First-principles data

- Sc4AgAl3 (space group Pmmm), neutral Al-on-Sc antisite (next to 4 Ag and 4 Al), 32-atom cell: r²SCAN average DOS within approximately ±0.4 eV of the Fermi level 0.609 states/eV per atom
- Y2ScAlO6 (space group #148): HSE03 theoretical band-gap energy 5.80 eV
- Ta4InC3 (space group #194): GGA-PBEsol average DOS within approximately ±0.4 eV of the Fermi level 0.275 states/eV per atom
- In5GaP4Sb2 (space group C222), neutral In vacancy (site 1 of 3), 24-atom cell, from the pure elements: HSE (remark: doubtful: it includes the strain energy of another functional's geometry) formation energy 3.27 eV
- Y4Ni4Ga (space group #12): MACE-MPA-0 (machine-learned potential) volume 19.6 Å³/atom
- PbCd4Te5 (space group #44), (100) slab, 4.6 Å thick film: HSE valence band maximum below the vacuum level 5.88 eV
- TiFe4Au (space group #216), neutral missing gold atom, 24-atom simulation cell: PBEsol+DMFT maximum long-time d-shell magnetic moment in the paramagnetic phase 1.385 Bohr magnetons, largest unscreened (instantaneous) d-shell local moment 2.159 Bohr magnetons
- MgHgZnS3 (space group Imm2), (100) surface, 7.9 Å film: r²SCAN surface energy σ 0.45 J/m^2
- SnGe2 (space group #141), substitutional arsenic on the tin site, substitution level 1/10: HSE ΔE_sub 0.41 eV
- HgZn4Te5 (space group R3m): Stillinger-Weber (force field) stiffness matrix element C44 16.23 GPa, Poisson's ratio (Voigt–Reuss–Hill average) 0.333, isotropic aggregate VP 3.464 km/s, isotropic aggregate VS 1.735 km/s, θD^el 187.8 K
- strontium borophosphate (SrBPO5) (space group #144), substitutional silicon on the phosphorus site, substitution level 1/9: r2SCANh (remark: doubtful: the cell isn't fully relaxed) theoretical widest band gap in the vicinity of the Fermi level 6.032 eV, theoretical E_LUMO − E_HOMO 1.108 eV, net spin magnetisation per cell 1 Bohr magnetons, max. atomic spin moment ms 0.422 Bohr magnetons
- ferric titanate (Fe2TiO5) (space group #15), substitutional vanadium on the titanium site, substitution level 1/4: HSE theoretical widest band gap in the vicinity of the Fermi level 2.694 eV, theoretical E_LUMO − E_HOMO 2.694 eV, net spin magnetisation per cell 1 Bohr magnetons, max. atomic spin moment ms 4.041 Bohr magnetons; vs lab value: Fe2TiO5 (Cmcm): band gap = 2.2 eV (n-type)
- ordered InTe0.5Se0.375S0.125 (space group #6), neutral missing tellurium atom (site 1 of 4), 32 atoms per supercell, pure elements as reference: rVV10 formation energy 1.72 eV
- SrAc2S2H4 (space group #139), (100) slab, 4.2 Å thick film: HSE surface energy σ 0.68 J/m^2
- Ca4PtBiO (space group #107): r²SCAN average DOS within approximately ±0.4 eV of the Fermi level 0.310 states/eV per atom
- Hf2Ti6C5 (space group Cm), neutral C vacancy (site 1 of 4), 26-atom cell, from the pure elements: r²SCAN formation energy 3.27 eV